r²SCAN gives orthorhombic calcium thioaluminate (Pnma) an elastic shear modulus of 29 GPa and an elastic modulus of 76 GPa.